First-principles data

| formula | case | theory | position of the slab's highest filled level on the vacuum scale prior to the reaction step [eV] | vacuum-referenced LUMO level of the slab prior to the reaction [eV] | transition-state shift in the cell's outward dipole with respect to the surface before the reaction step [e Å] |
|---|---|---|---|---|---|
| α-cristobalite SiO2(101) with 4.9 single silanols per nm² | reaction Ge-O-H* + AlMe3 → Ge-O-AlMe2* + CH4 (next cycle's ligand exchange; following O-H* + GeCl4 → O-GeCl3* + HCl and then O-GeCl3* + H2O → O-GeCl2(OH)* + HCl and then O-GeCl2(OH)* + H2O → O-GeCl(OH)2* + HCl and then O-GeCl(OH)2* + H2O → O-Ge(OH)3* + HCl; the grafted Ge is bonded to one O of the surface), 1.63 nm² cell | r2SCAN+rVV10 | -8.07 | -1.61 | -0.20 |